intermetallic Y4Rh4Ga (C2/m)
functional: r²SCAN
ε2^inter(3 eV): 14
ε2^inter(5 eV): 6.6